[r2SCAN+rVV10] metal-ferroelectric-metal stack of (001)-oriented P4mm BaTiO₃ and Pt(001) electrodes at zero bias, 17 cation planes thick, ending in TiO2, fcc Pt strained to fit the film, abrupt single-domain model, with Sn in place of all the outermost cations at its top interface, polarized toward the top interface, reached by spontaneous reversal from the opposite polarity, planes counted from the interface that the polarization points away from (remark: not checked against measurements): out-of-plane polar cation–anion displacement in cation layer 1 = 0.08 Å, out-of-plane polar cation–anion displacement in cation layer 2 = 0.18 Å, out-of-plane polar cation–anion displacement in cation layer 3 = 0.18 Å, out-of-plane polar cation–anion displacement in cation layer 4 = 0.18 Å, out-of-plane polar cation–anion displacement in cation layer 5 = 0.18 Å, out-of-plane polar cation–anion displacement in cation layer 6 = 0.18 Å
[r2SCAN+rVV10] a shorted capacitor of wurtzite Al0.86B0.14N (0001) between N-ended TiN(111) electrodes, 8 cation planes thick, ordered alloy with zigzag chains of the rarer cation, rock-salt TiN strained to fit the film, single domain, planes counted from the interface that the polarization points away from (remark: not checked against measurements; an electrode reconstructed; an interface reacted): out-of-plane polar cation–anion displacement in cation layer 1 = 0.61 Å, out-of-plane polar cation–anion displacement in cation layer 2 = 0.55 Å, out-of-plane polar cation–anion displacement in cation layer 3 = 0.56 Å, out-of-plane polar cation–anion displacement in cation layer 4 = 0.56 Å, out-of-plane polar cation–anion displacement in cation layer 5 = 0.56 Å, out-of-plane polar cation–anion displacement in cation layer 6 = 0.56 Å